| Crystal | Space group | System | Method | Calculated bandgap energy [eV] |
|---|---|---|---|---|
| TaNi4Al5 | P4/mmm | - | HSE06 | 0.00 |
| GaAlAsSb | Pmc21 | +0.5% biaxial strain parallel to (100) | SCAN0 | 1.63 |